Crystal & Space group & Case & Method & Remark & Result \\
\hline
Au3NbTe4 & P-43m & - & DFT-LDA & doubtful: it includes the strain energy of another functional's geometry & formation energy -0.14 eV per atom \\
Bi2 Mg1 Sn2 & Cmc2$_1$ & - & DFT (PBEsol) & without LO-TO splitting & ω$_{max}$(Γ) 175 cm⁻¹ \\
Ba2 F2 Hg1 Te2 & P$\bar{4}$m2 & - & DFT-LDA & - & cell volume per atom 26.4 Å3/atom \\
La1 Ni2 Zr1 & Amm2 & - & GAM & - & formation energy -0.10 eV per atom \\
Fe1 In2 Mn1 & Fm$\bar{3}$m & - & hybrid DFT (HSE06) & without LO-TO splitting & ω$_{max}$(Γ) 164 cm⁻¹ \\
O1 Pb3 Sn1 & Pm$\bar{3}$m & on the lattice of Ca3SnO & hybrid DFT (HSE06) & without LO-TO splitting & ω$_{max}$(Γ) 156 cm⁻¹ \\
Au6 O6 Te1 & R$\bar{3}$ & - & MACE-MPA-0 (machine-learned potential) & - & cell volume per atom 16.1 Å3/atom \\
WN & Pm-3m & - & DFT (PBEsol) & - & density of electronic states g(E) within roughly 0.2 eV on either side of the Fermi level 0.288 states/eV per atom; polarization-averaged intraband plasma energy 5.608 eV; ρ × λ (directional average) 10.97 10⁻¹⁶ Ω m² \\